Calculated properties

Pd₃HfSc₂Ge₃ (Amm2), neutral Ge-site vacancy (next to 2 Hf, 3 Pd and 4 Sc), 36-atom host supercell
functional: r²SCAN+SOC
mean density of states in a window of roughly ±0.4 eV centred on EF: 0.518 states/eV per atom

CoPSe(100) surface (P2₁/c), t_film = 5.5 Å
functional: PBEsol
work function φ: 4.94 eV

GaInNAs(010) surface (Cm), t_film = 3.7 Å
functional: HSE06
E_vac − E_VBM: 5.71 eV

In₃CuP₂Te₂ (P-4m2), Si-for-P substitution, substituted fraction x = 1/8
functional: SG4
calculated HOMO-LUMO energy gap ΔEHL: 0.000 eV